[r²SCAN+rVV10] polar o-phase (Pca21) ZrO2 (001) film with 6 layers of metal ions and vacuum on both sides, clean slab at -3% equibiaxial strain, polar axis along [001], surfaces named for the initial (as-cut) polarization direction (remark: not checked against measurements): bulk stress σxx at the same strain (x along the 4.91 Å in-plane cell edge, tension positive) = -14.49 GPa, transverse in-plane stress in an equally strained bulk crystal (⊥ to the cell's 4.91 Å side, tension taken as positive) = -15.93 GPa, absolute value of the bulk shear stress τxy at the film's strain (x along the 4.91 Å lattice vector, z along the film normal) = 0.03 GPa